Computed values

According to r²SCAN+rVV10, the (11-20) surface of CuPt-ordered In₀.₅Ga₀.₅As (R3m, no. 160) (InGaAs₂-terminated, with InGaAs₂ beneath) has a mean in-plane tensile surface stress of 0.8 N/m.